HSE06 hybrid DFT run on m-HfO₂, Sn(Hf)–Ba(Hf) complex, charge -1, spin 1/2, about C1 symmetry, nucleus: Hf with 8 O at 2.05 to 2.85 Å, 2.14 Å from the atom with the most spin finished: net spin on the atom (in its Voronoi cell) = -0.008 electrons, net p spin on the atom (in its PAW sphere) = -0.001 electrons, net d spin on the atom (in its PAW sphere) = -0.007 electrons